| Formula | Space group | Functional | States at the Fermi level [per eV per atom] |
|---|---|---|---|
| Al$_{2}$La$_{8}$Si | C2/m | DFT (r2SCAN) | 0.83 |
| AsBiPd$_{3}$ | Immm | DFT (r2SCAN) | 0.48 |
| BaMgSi$_{2}$Zn | I-4m2 | DFT (r2SCAN) | 0.14 |
| Sr12Ag6In | Im-3 | DFT (r2SCAN) | 0.77 |
| Zr2NiN | Cmcm | DFT (r2SCAN) | 0.48 |
| Y3CoNi8 | R-3m | DFT (r2SCAN) | 0.93 |
| Ge$_{2}$La$_{2}$Y | P4/mbm | DFT (r2SCAN) | 0.26 |
| Ba$_{2}$CrN$_{3}$ | Cmcm | DFT (r2SCAN) | 0.31 |
| Mn3Sb(PO4)4 | Cm | r2SCAN+U | 0.12 |
| La5Cu6 | Cmmm | DFT (r2SCAN) | 0.74 |
| Ni$_{7}$Sn | Fm-3m | DFT (r2SCAN) | 0.80 |
| Mg$_{3}$Ni$_{2}$Si$_{4}$ | C2/m | DFT (r2SCAN) | 0.40 |
| CaZn$_{5}$ | P6/mmm | DFT (r2SCAN) | 0.31 |
| Sr2MgNi3Ge4 | P-4m2 | DFT (r2SCAN) | 0.49 |
| Ag$_{2}$ScTe$_{3}$ | P2$_{1}$/m | r2SCAN+rVV10 | 0.38 |
| La$_{3}$Pt$_{3}$Zn | Cmcm | DFT (r2SCAN) | 0.70 |
| Ge$_{4}$Pt$_{3}$RuY$_{2}$ | P-4m2 | DFT (r2SCAN) | 0.34 |
| MgRh$_{3}$Zn$_{2}$ | P4/mmm | DFT (r2SCAN) | 0.48 |
| CoMgRuTa | F-43m | DFT (r2SCAN) | 0.18 |
| BaPtSr$_{2}$ | Cmcm | r2SCAN+rVV10 | 0.52 |
| AlPd$_{2}$Zr$_{3}$ | P4/mmm | DFT (r2SCAN) | 0.91 |
| rock-salt CdTe | Fm-3m | r2SCAN+rVV10 | 0.42 |
| LaSn$_{6}$Y | P4/mmm | DFT (r2SCAN) | 0.62 |
| GdNi2As2 | I4/mmm | DFT (r2SCAN) | 0.34 |